DFT results

Calculations on amorphous zirconium strontium oxynitride (Zr0.73Sr0.27O1.113N0.412) with r2SCAN+rVV10 (remark: a learned potential made the glass) yield a dens. of 5.159 g cm⁻³, a tensile modulus of 111 GPa, a mean cationic coordination number ⟨CN⟩ of 6.03, a mean bond length ⟨d⟩ of 2.274 Å and an energy of formation ΔEf of -3.00 eV per atom. Calculations on amorphous Y0.5Zr0.5Ox with r2SCAN with HSE06's shift (remark: a learned potential made the glass) yield a calculated Eg (Tauc) of 5.22 eV and a refractive index n at λ = 633 nm of 2.101. With DFT (r2SCAN), we obtain for amorphous Si72Ti12B8P8 oxide (remark: a learned potential made the glass) a static relative permittivity of 4.65. With DFT (r2SCAN), we obtain for amorphous Zr61Y39 (remark: a learned potential made the glass) a dens. of 5.567 g cm⁻³, an average CN of 12.1, a mean bond length ⟨d⟩ of 3.344 Å and an energy of formation ΔEf of 0.167 eV per atom. Calculations on amorphous Mo73Ir27 with DFT (r2SCAN) (remark: a learned potential made the glass) yield a dens. of 12.91 g cm⁻³, an average CN of 12.6, a mean bond length ⟨d⟩ of 2.839 Å and an energy of formation ΔEf of 0.0930 eV per atom. Calculations on amorphous Se0.48Ge0.29Te0.23 with r2SCAN+rVV10 (remark: a learned potential made the glass) yield a dens. of 4.637 g cm⁻³, a tensile modulus of 17.7 GPa, an average CN of 2.59, a mean bond length ⟨d⟩ of 2.467 Å and an energy of formation ΔEf of -0.116 eV per atom. With DFT (r2SCAN), we obtain for amorphous W58Ni42 (remark: a learned potential made the glass) a dens. of 15.77 g cm⁻³, an average CN of 12.5, a mean bond length ⟨d⟩ of 2.707 Å and an energy of formation ΔEf of 0.238 eV per atom. With hybrid DFT (HSE06), we obtain for amorphous Al0.66La0.23Si0.11Ox (remark: a learned potential made the glass) a calculated bandgap with tail states of 5.27 eV. With DFT (r2SCAN), we obtain for amorphous Zr72Si28 oxide (remark: a learned potential made the glass) a static relative permittivity of 16.0. With r2SCAN with HSE06's shift, we obtain for amorphous Te0.5Ge0.34Se0.16 (remark: a learned potential made the glass) a refractive index n at λ = 1550 nm of 3.918. With a learned potential, we obtain for amorphous Te0.467As0.27Si0.11Se0.103Ge0.05 a dens. of 4.757 g cm⁻³, an atomic number density of 30.26 atoms/nm³ and a mean coordination number (MCN) of 2.649. Calculations on amorphous La0.5Al0.28Si0.22Ox with a learned potential yield a dens. of 4.711 g cm⁻³, an atomic number density of 67.97 atoms/nm³ and a mean cationic coordination number of 5.61. With hybrid DFT (HSE06), we obtain for amorphous Si0.9Mg0.1Ox (remark: a learned potential made the glass) a calculated bandgap with tail states of 5.92 eV. Calculations on amorphous boron silicon oxynitride (B0.67Si0.33O1.09N0.383) with r2SCAN+rVV10 (remark: a learned potential made the glass) yield a dens. of 2.115 g cm⁻³, a tensile modulus of 66.8 GPa, a mean cationic coordination number ⟨CN⟩ of 3.31, a mean bond length ⟨d⟩ of 1.502 Å and an energy of formation ΔEf of -2.16 eV per atom. With r2SCAN with HSE06's shift, we obtain for amorphous Al41Hf36Zr23 oxynitride with 38% N (remark: a learned potential made the glass) a calculated Eg (Tauc) of 3.70 eV and a refractive index n at λ = 633 nm of 2.239. Calculations on amorphous tin zinc indium oxide (Zn/(Sn+Zn+In) = 0.26, In/(Sn+Zn+In) = 0.25) with r2SCAN with HSE06's shift (remark: a learned potential made the glass) yield a refractive index n at λ = 633 nm of 2.093. Calculations on amorphous In0.7Mg0.2Sn0.1Ox with DFT (r2SCAN) (remark: a learned potential made the glass) yield a static relative permittivity of 15.3. Calculations on amorphous Si76La15Al9 oxynitride with 21% N with DFT (r2SCAN) (remark: a learned potential made the glass) yield a per-atom formation energy of -2.605 eV per atom. Calculations on amorphous tin indium zinc oxide (In/(Sn+In+Zn) = 0.32, Zn/(Sn+In+Zn) = 0.32) with r2SCAN with HSE06's shift (remark: a learned potential made the glass) yield a refractive index n at λ = 633 nm of 2.105. Calculations on amorphous Co0.37Fe0.33B0.2Ni0.1 with DFT (r2SCAN) (remark: a learned potential made the glass) yield a dens. of 7.912 g cm⁻³, an average CN of 12.1, a mean bond length ⟨d⟩ of 2.433 Å and an energy of formation ΔEf of 0.00345 eV per atom. Calculations on amorphous Si0.38B0.25Al0.21Ge0.16Ox with DFT (r2SCAN) (remark: a learned potential made the glass) yield a static relative permittivity of 4.48. Calculations on amorphous La50Si50 oxide with r2SCAN+rVV10 (remark: a learned potential made the glass) yield a dens. of 4.709 g cm⁻³, a tensile modulus of 75.6 GPa, a mean cationic coordination number ⟨CN⟩ of 5.69, a mean bond length ⟨d⟩ of 2.211 Å and an energy of formation ΔEf of -3.43 eV per atom. With DFT (r2SCAN), we obtain for amorphous Sn55Ge25In20 oxide (remark: a learned potential made the glass) a static relative permittivity of 13.3. With r2SCAN+D3, we obtain for amorphous Se0.515As0.37Si0.115 (remark: a learned potential made the glass) a per-atom formation energy of -0.133 eV per atom. With r2SCAN with HSE06's shift, we obtain for amorphous S0.38As0.31Ge0.31 (remark: a learned potential made the glass; this method failed a lab check: Tauc gap, between like materials) a calculated Eg (Tauc) of 1.22 eV. With DFT (r2SCAN), we obtain for amorphous Sn0.5Si0.23Al0.22Zr0.05Ox (remark: a learned potential made the glass) a static relative permittivity of 10.9. Calculations on amorphous As0.6S0.332Se0.068 with r2SCAN+D3 (remark: a learned potential made the glass) yield a calculated bandgap energy with band tails omitted of 1.66 eV. With r2SCAN+rVV10, we obtain for amorphous Si0.36Se0.36Ge0.28 (remark: a learned potential made the glass) a dens. of 3.933 g cm⁻³, a tensile modulus of 50.0 GPa, an average CN of 3.26, a mean bond length ⟨d⟩ of 2.385 Å and an energy of formation ΔEf of -0.0835 eV per atom. Calculations on amorphous Ge32Se47S21 with DFT (r2SCAN) (remark: a learned potential made the glass) yield a static relative permittivity of 7.78. With r2SCAN with HSE06's shift, we obtain for amorphous aluminum yttrium oxynitride (Al0.5Y0.5O0.93N0.38) (remark: a learned potential made the glass) a calculated Eg (Tauc) of 4.12 eV and a refractive index n at λ = 633 nm of 1.999. Calculations on amorphous Sb12Te58Se30 with r2SCAN with HSE06's shift (remark: a learned potential made the glass) yield a refractive index n at λ = 1550 nm of 4.466. Calculations on amorphous Si69Al31 oxynitride with 12% N with a learned potential yield a dens. of 2.482 g cm⁻³, an atomic number density of 74.26 atoms/nm³ and a mean cationic coordination number of 4.057.